Calculated properties

Y2SSe2 in Cmcm, no. 63, Te-for-S substitution, 1 in 6 | DFT (r2SCAN) | lattice parameter along the a axis: 3.965 Å | b-axis length: 13.12 Å | cell length c: 9.744 Å | mean distance between the dopant and its 4 nearest neighbours: 2.938 Å | change in cell volume per atom: 2.424 %
Ta4MoS3Se7 in Cm, no. 8, P-for-S substitution (site 3 of 3), 1 in 9 | r2SCAN+D3(BJ) | lattice parameter along the a axis: 5.862 Å | b-axis length: 3.385 Å | cell length c: 31.58 Å | mean distance between the dopant and its 3 nearest neighbours: 2.439 Å | change in cell volume per atom: -0.077 %
CoTi2Si2 in P4/mbm | DFT (r2SCAN) | lattice parameter along the a axis: 5.897 Å | cell length c: 3.909 Å | density ρ: 5.152 g/cm³ | mean nearest-neighbour (NN) spacing: 2.373 Å | shortest interatomic distance: 2.269 Å
Mg2CdSe3 in Cc, no. 9 | hybrid DFT (HSE06) | lattice parameter along the a axis: 7.358 Å | b-axis length: 12.74 Å | cell length c: 7.365 Å | density ρ: 4.060 g/cm³ | mean nearest-neighbour (NN) spacing: 2.586 Å | conventional unit-cell parameter β: 109.5 degrees
wurtzite InAs in P63mc, no. 186, Pd-for-In substitution, 5.56% Pd | DFT (r2SCAN) | lattice parameter along the a axis: 4.276 Å | cell length c: 7.098 Å | mean distance between the dopant and its 4 nearest neighbours: 2.457 Å | change in cell volume per atom: -1.389 %
Pd2ZnIn in P4/mmm, no. 123, Hg-for-In substitution, 1 in 8 | DFT (r2SCAN) | lattice parameter along the a axis: 3.035 Å | cell length c: 6.809 Å | mean distance between the dopant and its 14 nearest neighbours: 2.987 Å | change in cell volume per atom: -0.030 %
Ba2Ag4Bi3Sb in C222, no. 21, Ge-for-Bi substitution (5-fold site), 1 in 9 | DFT (PBEsol) | lattice parameter along the a axis: 6.912 Å | b-axis length: 6.875 Å | cell length c: 11.48 Å | mean distance between the dopant and its 5 nearest neighbours: 2.589 Å | change in cell volume per atom: -1.891 %
Fe3InPb2 in Cmmm, no. 65 | DFT (r2SCAN) | lattice parameter along the a axis: 5.424 Å | b-axis length: 9.386 Å | cell length c: 4.705 Å | density ρ: 9.660 g/cm³ | mean nearest-neighbour (NN) spacing: 2.749 Å | average distance between Pb and its 6 nearest neighbours: 2.826 Å
D022 VAl3 in I4/mmm, no. 139, Ta-for-Al substitution (site 2 of 2), 1 in 27 | DFT (r2SCAN) | lattice parameter along the a axis: 3.772 Å | cell length c: 8.229 Å | mean distance between the dopant and its 12 nearest neighbours: 2.752 Å | change in cell volume per atom: 1.337 %
Mg2Zn4S5Te in P3, In substituting for Mg (4-fold site), 1 in 6 | DFT (r2SCAN) | lattice parameter along the a axis: 6.903 Å | cell length c: 6.495 Å | mean distance between the dopant and its 4 nearest neighbours: 2.657 Å | change in cell volume per atom: 1.699 %
CuAsF5 in C2/c | HSE06+D3 (remark: not the ground state) | lattice parameter along the a axis: 7.063 Å | b-axis length: 7.879 Å | cell length c: 7.248 Å | density ρ: 3.951 g/cm³ | mean nearest-neighbour (NN) spacing: 1.843 Å | conventional unit-cell parameter β: 103.3 degrees
ordered GaP0.125As0.875 in R3, no. 146, Ge-for-Ga substitution (site 2 of 4), 1 in 16 | DFT (r2SCAN) | lattice parameter along the a axis: 9.842 Å | cell length c: 11.95 Å | mean distance between the dopant and its 4 nearest neighbours: 2.546 Å | change in cell volume per atom: 0.491 %
Ga7AlP4As4 in R3m | DFT (r2SCAN) | lattice parameter along the a axis: 3.932 Å | cell length c: 77.05 Å
rock-salt SnTe in Fm-3m, Ti substituting for Sn, 1 in 16 | DFT (r2SCAN) | lattice parameter along the a axis: 6.336 Å | mean distance between the dopant and its 6 nearest neighbours: 3.006 Å | change in cell volume per atom: -1.625 %
monoclinic LaTaO4, Y-for-La substitution, 25% Y | hybrid DFT (HSE06) | lattice parameter along the a axis: 7.689 Å | b-axis length: 5.506 Å | cell length c: 7.720 Å | mean distance between the dopant and its 8 nearest neighbours: 2.478 Å | change in cell volume per atom: -1.851 %
NbWMoSe6 in Cm, no. 8 | r2SCAN+D3(BJ) | lattice parameter along the a axis: 12.90 Å | b-axis length: 3.363 Å | cell length c: 10.06 Å | density ρ: 7.500 g/cm³ | mean nearest-neighbour (NN) spacing: 2.534 Å | conventional unit-cell parameter β: 120.8 degrees
Ga2Al4N3P3 in Cm, no. 8 | DFT (r2SCAN) | lattice parameter along the a axis: 18.14 Å | b-axis length: 3.493 Å | cell length c: 5.703 Å
Y3RuO7 in C2221, Rh substituting for Ru, 1 in 4 | DFT (r2SCAN) (remark: not the ground state) | lattice parameter along the a axis: 7.422 Å | b-axis length: 10.41 Å | cell length c: 7.352 Å | mean distance between the dopant and its 6 nearest neighbours: 1.960 Å | change in cell volume per atom: -0.009 %
ordered GeSe0.25Te0.75 in Cm, no. 8 | DFT (PBEsol) | lattice parameter along the a axis: 7.276 Å | b-axis length: 4.100 Å | cell length c: 13.64 Å
mcbirneyite (Cu3V2O8), Be-for-Cu substitution (5-fold site), 1 in 6 | DFT (r2SCAN) | lattice parameter along the a axis: 5.194 Å | b-axis length: 5.179 Å | cell length c: 6.609 Å | mean distance between the dopant and its 5 nearest neighbours: 1.867 Å | change in cell volume per atom: -3.132 %
KAuSe2 in P4/mbm, no. 127, Mg-for-Au substitution, 25% Mg | DFT (r2SCAN) | lattice parameter along the a axis: 7.808 Å | cell length c: 3.688 Å | mean distance between the dopant and its 4 nearest neighbours: 2.592 Å | change in cell volume per atom: 0.460 %
CsRbLa2O4 in P-6m2, no. 187, Ba-for-La substitution, 1 in 8 | DFT (r2SCAN) | lattice parameter along the a axis: 3.773 Å | cell length c: 13.44 Å | mean distance between the dopant and its 6 nearest neighbours: 2.634 Å | change in cell volume per atom: 1.315 %
ordered GaP0.5As0.5 in P3m1, no. 156, Se-for-P substitution (site 1 of 2), 1 in 8 | DFT (r2SCAN) | lattice parameter along the a axis: 3.950 Å | cell length c: 12.90 Å | mean distance between the dopant and its 4 nearest neighbours: 2.552 Å | change in cell volume per atom: 1.521 %
Sc2ZrCo3 in P4/mmm, no. 123, Hf-for-Sc substitution, 1 in 8 | DFT (r2SCAN) | lattice parameter along the a axis: 3.171 Å | cell length c: 9.494 Å | mean distance between the dopant and its 14 nearest neighbours: 2.915 Å | change in cell volume per atom: 0.157 %